Computed values

Task: estimate the ωB97M(2) with measured sublimation enthalpies and rev-vdW-DF2's formation energy of the solid result for the reaction Sc(acac)3(g) + SiH3CH3(g) → ScSi(s) + 9/4 CH3C(O)CHCCH2(g) + 15/4 CO(g) + 19/4 H2(g) + CH4(g) (acac: acetylacetonate) (remark: the same calculation in ωB97M-V missed its lab check).
Answer: reaction enthalpy at 298 K 12.65 eV

Q: What does CCSD(T) with measured sublimation enthalpies give for the reaction WBr5(g) + 5/2 HCOOH(g) → W(s) + 5/2 CO2(g) + 5 HBr(g)?
A: The reaction enthalpy at 298 K is -0.13 eV.